DFT results

LAK on r²SCAN geometries run on a-InZnO (In:Zn = 2:1), O atom (bonded to 1 In and 3 Zn; 3.79 Å from the defect) at two interstitial H from a split H2 (charge 0; as one H on metal and a hydroxyl; the metals nearest to either H are Zn at 1.8 Å, In at 2.0 Å, Zn at 2.5 Å, In at 2.6 Å and In at 2.6 Å) (remark: such values missed their lab check; a learned potential made the glass) finished: C_Q(¹⁷O) = -2.28 MHz
optB88-vdW//rev-vdW-DF2 run on reaction Si3H8* → SiH3SiH2* + SiH3* on Ni/Si-terminated NiSi(111) precovered with 1.9 (EtCp) per nm², periodic surface cell of 1.54 square nanometres (remark: not checked against measurements) finished: reaction energy E_rxn, non-interacting separate adsorbates = -1.59 eV
r²SCAN on HSE06 geometries run on HfZrO4 in Pc, W on Hf's site next to interstitial H, polar orthorhombic phase, Hf and Zr in alternate (001) planes, charge -2, spin 1/2, about C1 symmetry, nucleus: Zr with 7 O at 2.05 to 2.22 Å, 3.44 Å from the atom with the most spin (remark: not checked against measurements) finished: ⁹¹Zr quadrupole coupling constant C_Q = -14.1 MHz
HSE06+D3(BJ)//r²SCAN+rVV10 run on a 6-atom Fe cluster on β-Si3N4(10-10) with 4.5 NH2 and 4.5 NH per nm², lowest form found, unreacted with the surface (remark: the same calculation in r2SCAN+rVV10 missed its lab check; rests on an intact structure that is metastable against reacting with the surface; the program warned about an electronic state) finished: E_4 + E_2 − E_N (adsorbed clusters, N the total number of atoms) = 3.19 eV
DFT-HSE06 run on near-interfacial O_i defect in an a-HfO₂/a-SiO₂ stack, depth of 4.0 Å in amorphous SiO₂ from interface 1, 2 O neighbor(s) in charge state +2, 3 Hf neighbor(s) in charge state -2, E_F = E_VBM of a-HfO₂, referenced to molecular O₂ (remark: one site in one model; its depth differs with its charge; not checked against measurements) finished: formation energy (q = +2) = -0.47 eV, formation energy (q = +1) = 0.35 eV
DFT-HSE06 run on V_Si near the Si₂N₂O/Si(001) interface, distance to interface 2: 5.0 Å, within Si, site coordination: 4 Si, Fermi level: Si VBM, reference phase: Si (remark: one site in one model; a nearby site is lower; a lower state of another sort isn't counted; its rebonding leaves an atom further out short of a bond; not converged with the cell's size; not checked against measurements) finished: formation energy (q = +1) = 3.30 eV
HSE06-D3(BJ)//r²SCAN+rVV10 run on InF₃ (011̄2), reaction In(N2H4)* + N2H4(g) → In(N2H4)2* at a top In atom (originally bonded to 6 F), in-plane supercell area: 1.17 nm2 (remark: not checked against measurements; a state may be metastable) finished: reaction energy of ligand uptake = -1.17 eV
r²SCAN+rVV10 run on silicon-rich hydrogenated amorphous silicon nitride (SiN:H) with 13% H (modelled as Si52N56H16), reaction Si-H + HBr → Si-Br + H2 of one molecule with one Si-H bond, at one 1.48 Å bond picked as typical, with the attacked Si bonded to 1 H, 2 N and 1 Si, and the leaving H to 1 Si, in the product (remark: the glass is a bond-switching model) finished: net atomic charge on the attacked Si (Bader) = 1.77 e, QTAIM charge of the molecule's Br atom = -0.69 e